Simulation summary

Crystal	Functional	Remark	Adatom hop rate per path along the easy diffusion direction at 25 °C [s⁻¹]	Adatom hop rate per path along the easy diffusion direction at 100 °C [s⁻¹]	Adatom hop rate per path along the easy diffusion direction at 250 °C [s⁻¹]	Adatom hop rate per path along the easy diffusion direction at 400 °C [s⁻¹]
In monomer on Cu(100)	transition-state theory on RPBE with r2SCAN+rVV10's prefactor	the same calculation in r2SCAN+rVV10 missed its lab check on barriers	1.7e+09	7.3e+09	3.7e+10	9.2e+10
Fe monomer on W(100)	transition-state theory on RPBE with r2SCAN+rVV10's prefactor	the same calculation in r2SCAN+rVV10 missed its lab check on barriers	2.5e-06	0.012	180	38000